First-principles data

## palladium at the Σ7 (21-30)[0001] symmetric tilt grain boundary in hcp ruthenium, one solute atom per 0.61 nm²
r²SCAN results
remark: not checked against measurements; the host has moments that may be an artifact
surface segregation energy from a substitutional site in bulk Ru, solute left at its as-cleaved site (negative if bound): -1.02 eV

## Al at the coincidence interface of Ru(0001) with TiN(001), one solute atom per 1.01 nm², matched at 16:11 surface cells, rotated by 4.3°, TiN strained by 3.1% and -0.2%
r²SCAN results
remark: not checked against measurements; an idealized interface, with no sites tried inside the TiN
surface segregation energy, substitutional solute in bulk Ru to the Ru fracture surface, negative if bound: -1.07 eV